Computed values

formula & space group & case & theory & result \\
\hline
AgTi & #123 & - & SCAN & near-Fermi-level density of states (DOS, window half-width ≈ 0.2 eV) 1.277 states/eV per atom; Fermi-surface average of vF 3.868 10⁵ m/s \\
uranium boron carbide & #63 & (001) biaxial strain, ε = +2.4% & r2SCAN meta-GGA & lowest zone-centre optic mode frequency (negative when imaginary) 122.4 cm⁻¹ \\
Al3Cu3Ru & #160 & - & r2SCAN+rVV10 & near-Fermi-level density of states (DOS, window half-width ≈ 0.2 eV) 0.508 states/eV per atom \\
ZnAuPtNi & #123 & spin-restricted & AM05 & near-Fermi-level density of states (DOS, window half-width ≈ 0.4 eV) 0.961 states/eV per atom \\